DFT results

crystal; case; method; remark; result
a Ga dangling bond (backed by two As and one O) with added OH near the interface of Al2O3 on Ga-terminated GaAs(001); 0.7 Å into the GaAs from interface 1, the upper cation-terminated (001) face of GaAs against Al2O3; HSE; "one site in one model; the passivant also bonds to other atoms; its depth differs with its charge"; net spin moment of the cell at charge 0 0.00 μ_B
Si on Al's site near the interface of Al2O3 on Si(001); 3.6 Å into amorphous Al₂O₃ from interface 2, the lower (001) face of Si against Al₂O₃, site bonded to 4 O; HSE; one site in one model; "net spin moment of the cell at charge +1 0.00 μ_B; nearest-neighbor distance of the Si atom, to O, charge state +1 1.582 Å; IAO charge of the Si atom, charge state +1 1.79 e"
an O vacancy with added Cl near the interface of amorphous HfO2 on amorphous SiO2; 5.5 Å into the amorphous HfO2 from interface 1; HSE; "one site in one model; its depth differs with its charge"; "net spin moment of the cell at charge -1 0.00 μ_B; nearest-neighbor distance of the Cl atom, to Hf, charge state -1 2.689 Å; IAO charge of the Cl atom, charge state -1 -0.28 e"
N replacing O near the interface between an Al₂O₃ overlayer and GaN(0001); interface 1: amorphous Al₂O₃ on the (0001) Ga-terminated face of GaN, site 1.1 Å into the Al₂O₃, bonded to 2 Al + 1 Ga; HSE; "one site in one model; its depth differs with its charge"; "net spin moment of the cell at charge +2 1 μ_B; nearest-neighbor distance of the N atom, to O, charge state +2 1.381 Å; IAO charge of the N atom, charge state +2 -0.29 e; highest Hirshfeld atomic spin density, on N, q = +2 0.68 μ_B"
N_O defect near the interface between amorphous Al₂O₃ and the amorphous InGa₃Zn₂O₈ beneath it; d = 1.1 Å from interface 1 into a-InGa₃Zn₂O₈, first shell 2 Ga / 1 In; HSE; "one site in one model; its depth differs with its charge"; "net spin moment of the cell at charge +4 1 μ_B; nearest-neighbor distance of the N atom, to O, charge state +4 1.308 Å; IAO charge of the N atom, charge state +4 0.18 e; highest Hirshfeld atomic spin density, on N, q = +4 0.55 μ_B"
interstitial Si near the interface of SiO2 on Si3N4; 2.4 Å into the amorphous Si3N4 from interface 1, bonded to 2 N + 1 O + 1 Si at charge +2, bonded to 2 N + 1 Si at charge -2; HSE; one site in one model; "net spin moment of the cell at charge +2 0.00 μ_B; nearest-neighbor distance of the Si atom, to N, charge state +2 1.647 Å; IAO charge of the Si atom, charge state +2 1.24 e"
O vacancy with 2 N in place of 2 O beside it near the interface of Al2O3 on Al0.25Ga0.75N(0001); 0.8 Å inside the a-Al₂O₃ layer, measured from interface 1 with the Ga-face (0001) of Al₀.₂₅Ga₀.₇₅N; HSE; one site in one model; net spin moment of the cell at charge +2 0.00 μ_B
near-interface V_Si at the polar faces of 4H-SiC under nitrided SiO₂; 3.2 Å into the 4H-SiC from interface 1, the Si face, (0001), of 4H-SiC against nitrided SiO2, at a site bonded to 4 C; HSE; "one site in one model; the defect moves or rebonds away from this site; a broken-symmetry spin state"; "net spin moment of the cell at charge 0 0.00 μ_B; shortest C-C distance across the vacancy in charge state 0 1.56 Å; highest Hirshfeld atomic spin density, on C, q = 0 0.48 μ_B"
a regular O atom (as a self-trapping site) near the interface of amorphous HfO2 on amorphous InGaZn4O7; 3.7 Å into the amorphous HfO2 from interface 1, at a site bonded to 2 Hf; HSE; one site in one model; "net spin moment of the cell at charge +1 1 μ_B; highest Hirshfeld atomic spin density, on O, q = +1 0.72 μ_B"
an adatom of Cl on the S face on free-standing monolayer WSSe (Janus 2H); -; HSE; such sites, shapes and spins missed their lab check; "total spin magnetisation (q = +1) 0.0 μ_B; nearest-neighbour Cl–S distance in charge state +1 2.02 Å; Cl atom height h relative to the outer atomic plane of the sheet at charge +1 1.90 Å; QB(Cl) at q = +1 -0.15 e; total spin magnetisation (q = 0) 1 μ_B; nearest-neighbour Cl–S distance in charge state 0 2.48 Å"
nitrogen-vacancy–hydrogen complex near the interface of SiO₂-capped polar Al₀.₂₅Ga₀.₇₅N; in the Al₀.₂₅Ga₀.₇₅N layer, 1.3 Å from its metal-polar (0001) boundary with SiO₂ (interface 1); HSE; "one site in one model; the passivant doesn't stay bonded at the defect; the defect moves or rebonds away from this site; its depth differs with its charge"; "net spin moment of the cell at charge +3 1 μ_B; nearest-neighbor distance of the H atom, to O, charge state +3 0.978 Å; IAO charge of the H atom, charge state +3 0.41 e; highest Hirshfeld atomic spin density, on Ga, q = +3 0.51 μ_B"
interstitial hydrogen close to the interface of a-HfO₂ on 1L WSe₂; d = 5.3 Å from interface 1 into a-HfO₂, bonding: 1 O (q = +1), 3 Hf (q = -1); HSE06+D3(BJ); one site in one model; "net spin moment of the cell at charge 0 1 μ_B; nearest-neighbor distance of the H atom, to Hf, charge state 0 2.458 Å; IAO charge of the H atom, charge state 0 0.01 e; highest Hirshfeld atomic spin density, on H, q = 0 0.47 μ_B"
near-interface O vacancy complexed with 2 H atoms at o-Hf₀.₅Zr₀.₅O₂(100)/a-Al₂O₃; a-Al₂O₃ side of interface 1, d = 0.0 Å; HSE; one site in one model; net spin moment of the cell at charge -2 0.00 μ_B
dangling bond on a C atom bonded to three C, near the interface of SiO₂ on diamond(111); 0.9 Å into the diamond from interface 1; HSE; one site in one model; "net spin moment of the cell at charge +1 0.00 μ_B; d(C–C), shortest bond of the C atom, q = +1 1.461 Å; IAO charge of the C atom, charge state +1 0.28 e"
interstitial O near the interface of Hf0.5Zr0.5O2/SiO2 on Si(001); 0.1 Å into the Si from interface 4, the lower (001) face of Si against SiO2, bonded to 2 Si at charge 0, bonded to 2 Si at charge -2; HSE; "one site in one model; the defect moves or rebonds away from this site"; "net spin moment of the cell at charge 0 0.00 μ_B; nearest-neighbor distance of the O atom, to Si, charge state 0 1.601 Å; IAO charge of the O atom, charge state 0 -0.92 e"
near-interfacial H_i defect in an a-La₂O₃/a-SiO₂ stack; 1.6 Å from interface 2 in a-La₂O₃, coordinated by 1 La and 1 O in the +1 charge state and by 4 La in the -1 charge state; HSE; "one site in one model; the H stays a proton, with its electrons on the stack's own atoms"; "net spin moment of the cell at charge 0 1 μ_B; nearest-neighbor distance of the H atom, to O, charge state 0 0.971 Å; IAO charge of the H atom, charge state 0 0.36 e; highest Hirshfeld atomic spin density, on La, q = 0 0.32 μ_B"
As vacancy near the Al₂O₃/cation-terminated In₀.₅Ga₀.₅As(001) interface; 2.0 Å from interface 1 toward the In₀.₅Ga₀.₅As bulk, top cation-terminated (001) In₀.₅Ga₀.₅As/Al₂O₃ boundary, bonds to 2 Ga + 2 In; HSE; one site in one model; "net spin moment of the cell at charge 0 1 μ_B; d_min(Ga-In) across the vacancy, q = 0 2.83 Å; highest Hirshfeld atomic spin density, on In, q = 0 0.31 μ_B"
interstitial O near the Al₂O₃/Ge(001) interface; 0.5 Å into the Ge from interface 2, the lower (001) face of Ge against Al2O3, bonded to 3 Ge at charge 0, bonded to 1 Al + 2 Ge at charge -2; HSE; "one site in one model; the defect moves or rebonds away from this site"; "net spin moment of the cell at charge -1 1 μ_B; nearest-neighbor distance of the O atom, to Ge, charge state -1 1.733 Å; IAO charge of the O atom, charge state -1 -0.79 e; highest Hirshfeld atomic spin density, on Ge, q = -1 0.22 μ_B"
oxygen vacancy (V_O) in the vicinity of the β-Ga₂O₃(2̄01)/amorphous SiO₂ interface; at a depth of 5.8 Å in amorphous SiO₂ from interface 2, 2-fold coordinated by Si; HSE; one site in one model; "net spin moment of the cell at charge 0 0.00 μ_B; shortest Si-Si distance across the vacancy in charge state 0 2.54 Å"
near-interface N_O plus H in an a-SiO₂/a-InGaZnO₄ stack; a-InGaZnO₄ side of interface 2, d = 1.1 Å; HSE; "one site in one model; the passivant doesn't stay bonded at the defect"; net spin moment of the cell at charge +6 0.00 μ_B
Si vacancy with added H near the interface of Si₃N₄ on Si(001); 1.2 Å deep in Si, measured from interface 1; HSE; one site in one model; "net spin moment of the cell at charge -1 0.00 μ_B; nearest-neighbor distance of the H atom, to N, charge state -1 1.012 Å; IAO charge of the H atom, charge state -1 0.29 e"
one NO molecule on free-standing trigonal-prismatic (1H) monolayer MoS₂ with a vacancy cluster of one Mo and all six surrounding S; fragments chemisorbed after dissociation; rev-vdW-DF2 on r2SCAN+rVV10 geometries; one such state, which may not be the lowest; total spin magnetic moment 1 μ_B
In replacing P near the interface of Al₂O₃ on In-terminated InP(001); 1.1 Å into the InP from interface 2, the lower cation-terminated (001) face of InP against Al2O3, at a site bonded to 4 In; HSE; one site in one model; "net spin moment of the cell at charge +1 1 μ_B; nearest-neighbor distance of the In atom, to O, charge state +1 2.169 Å; IAO charge of the In atom, charge state +1 0.49 e; highest Hirshfeld atomic spin density, on In, q = +1 0.38 μ_B"
a Ga vacancy with added 2 H near the interface of SiO2 on the polar faces of GaN; 3.3 Å into the GaN from interface 1, the Ga face, (0001), of GaN against SiO2; HSE; one site in one model; net spin moment of the cell at charge -1 0.00 μ_B